Computed values

According to r2SCAN, a neutral V(Ta) center (site 1 of 3) in monoclinic Hf1 Ta5 W6 (C2/m) (cell size N_atoms = 24) has a mean outward shift of the defect site's first shell of neighbours of -0.071 Å and a largest shift of a host atom of 0.081 Å. At the GAM level, a Sn(Ge) center in orthorhombic Ge1 Hf1 Pt1 (Pnma) (substituted fraction x = 1/8) shows a substitution energy of 1.18 eV. At the MACE-MPA-0 (machine-learned potential) level, a neutral Rbᵢ center in tetragonal C2 Cu1 Rb1 (P4₂/mmc) (supercell size: 32 atoms, reference: pure elements) shows a defect formation energy of -0.09 eV. According to PBEsol, an I(S) center in a sheet of F1 Ga1 S1 (substituted fraction x = 1/12) has a calculated widest gap near the Fermi level of 3.167 eV and a calculated gap between filled and empty levels of 0.000 eV. According to r2SCAN, a Hf(Ti) center (next to 4 Co, 6 Ti and 4 W) in tetragonal Co3 Ti4 W1 (P4/mmm) (substituted fraction x = 1/16) has a substitution energy of 0.44 eV. At the PBEsol level, a Zn(Fe) center (site 3 of 4) in tetragonal Co5 Fe7 Pd2 (P4/mmm) (doped with 14.3% zinc) shows a density of states within about 0.4 eV of the Fermi level of 0.758 states/eV per atom, a spin polarisation near the Fermi level of -57.41 %, a net spin moment of the cell of 25.21 μB and a largest spin moment on one atom of 2.886 μB. At the WC level, Ti2Ni3Si4 (Cmce) (remark: doubtful: it includes the strain energy of another functional's geometry) shows an energy of formation of -0.78 eV/atom. At the r²SCAN+rVV10 level, a two-dimensional structure of monoclinic S1 Se1 Zr1 (P2/m) (2L) shows a hole mass (harmonic mean over directions) of 0.217 m_e. According to PET-OMat-S (machine-learned potential), a neutral V(W) center in cubic Mo1 Ta2 W1 (Fm3̄m) (supercell size: 32 atoms, reference: pure elements) has a defect formation energy of 3.13 eV. At the HSE06 level, the (100) surface of Rh5Ge3 (Pbam) (5.4 Å film) (remark: doubtful: it includes the strain energy of another functional's geometry) shows a surface energy of 1.76 J/m2. At the PBEsol level, monoclinic Cu1 La1 O3 (P2₁/c) (remark: without LO-TO splitting) shows a top optical phonon of 635 cm-1. At the PBEsol level, a Mo(W) center (6-fold site) in a sheet of S1 Te1 W1 (substituted fraction x = 1/12) shows an ionization energy of 5.01 eV. According to PET-OMat-S (machine-learned potential), monoclinic As8 Cd1 Si4 Zn3 (C2) has a bulk modulus of 64 GPa. At the HSE06 level, the (010) facet of monoclinic Ag2 Au1 Ba4 (C2/m) (12.0-Å-thick slab) (remark: doubtful: it includes the strain energy of another functional's geometry) shows a surface energy of 0.43 J/m2. According to r2SCAN, the (100) surface of Ti5In2Bi (I4/mmm) (8.4 Å film) has a surface energy of 1.36 J/m2. At the PET-OMat-S (machine-learned potential) level, a neutral V(C) center (next to 6 Hf) in rhombohedral C3 Hf4 Mo1 N2 (R3̄m) (supercell size: 30 atoms, reference: pure elements) shows a defect formation energy of 2.31 eV.